r²SCAN gives the recoil ejection of SiBr from the surface of Si(100)-2×1 fully covered by Br-Si-Si-Br dimers (kick along the outward normal to the group SiBr as a whole, which has 3 Si-Si bonds to the surface and whose Si lies 2.10 Å below the highest atom, 1.18 nm² cell at 0 K) (remark: Bader's method divides the host's own bonds unreliably) a Bader effective charge of the struck silicon atom before momentum transfer of 0.59 e and a mean Bader charge ⟨q_Si⟩ of its bonding partners before the recoil of 0.21 e.